First-principles data

Compound  Symmetry  Case  Theory  Remark  Substitution energy [eV]
HfSeTe  P3m1  Bi-on-Se substitution, 1/9 substitution  DFT (LDA)  doubtful: it includes the strain energy of another functional's geometry  2.39
Lu₂CdS₄  I4₁/amd  Ag-on-Cd substitution, 1/4 substitution  MACE-MPA-0 (machine-learned potential)  -  1.13
Sn3CGe2  P3m1  Sb substituting for Sn (next to 4 Ge), 1 in 12  DFT-PBE  -  0.23
SnGe6Si  P3m1  Sb substituting for Sn, 1 in 4  DFT (r2SCAN)  -  0.55
Fe₂As  P4/nmm  Zn-on-Fe substitution (12-fold site), 1/16 substitution  DFT (r2SCAN)  doubtful: it includes the strain energy of another functional's geometry  0.96
Ge2SiN4  R3m  Al substituting for Si (6-fold site), 1 in 4  DFT-PBEsol  -  1.08
chalcopyrite CuAlTe₂  -  Ga-on-Al substitution, 1/8 substitution  AM05  doubtful: it includes the strain energy of another functional's geometry  0.13
ferroelectric LiTaO₃  -  Hg-on-Li substitution, 1/8 substitution  optB88-vdW  doubtful: it includes the strain energy of another functional's geometry  5.81